Calculated properties

compound; symmetry; case; theory; remark; result
perovskite SrHfO3 with 2 N substituting for O and 1 O vacancy per 8 formula units; -; minimum-energy configuration among those sampled, fully optimized, P1 symmetry, a ≤ b ≤ c in pseudocubic notation, monodomain, clamped-cell response at 0 K; PBEsol; the same calculation in r2SCAN+rVV10 missed its lab check; "lowest eigenvalue of ε(0) 25.4; principal static dielectric constant ε2 (ε1 ≤ ε2 ≤ ε3) 28.9; maximum static dielectric eigenvalue ε_max 35.3"
surface reaction SiBr3N(CH3)2_ads → N(CH3)2_ads + SiBr3_ads on tetragonal WSi2(112), Si termination; -; -; RPBE//rev-vdW-DF2; not checked against measurements; surface reaction energy ΔE, each adsorbate in its own cell -1.49 eV
bixbyite In2O3; Ia-3; interstitial N, in its lowest form at each charge; r2SCAN; not checked against measurements; "Ω_rel for q = +1 with EF at the valence-band maximum 10.5 Å^3; Ω_rel for q = +1 with EF at the conduction-band minimum 15.9 Å^3"
m-ZrO2; -; H_i-F_O complex, charge +1, spin 1/2, on the O site with 3 Zr at a mean 2.09 Å, about C1 symmetry, nucleus: H with 1 O at 0.97 Å and 1 Zr at 2.48 Å, part of the defect, 2.58 Å from the atom with the most spin; DD-PBE0 on HSE06 geometries; this charge is never the stable one; "¹H isotropic hyperfine coupling constant 25.8 MHz; ¹H dipolar hyperfine coupling T (A∥ = a_iso + 2T) 2.26 MHz; local spin population from Voronoi analysis 0.014 electrons"